DFT results

With an optimally tuned hybrid (PBE-based), we obtain for CaTi2O5 in Cmcm a calculated difference between the minimum direct gap and the fundamental gap with the optimally tuned hybrid functional of 0.08 eV, a tuned amount of Fock exchange in the short range of 22.5 % and a quadratic spread of the Wannier function used to tune the functional of 1.13 Å².